DFT results

HSE06 predicts that Mg3SnSe4 (Cmmm) has a theoretical band gap of 1.02 eV.

PBEsol+SOC gives W2MnS4Se2 (P3m1) (remark: not the ground state) a theoretical band gap of 0.00 eV.